{"compound": "InGa5N6", "space_group": "P3m1", "method": "PBE", "unit cell dimension a [angstrom]": 3.275, "unit cell dimension c [angstrom]": 16.09}
{"compound": "RuIr3O8", "space_group": "Cmmm", "system": "(010) surface, 9.5 Å film", "method": "SevenNet-l3i5 (machine-learned potential)", "surface energy per unit area [J/m²]": 1.38}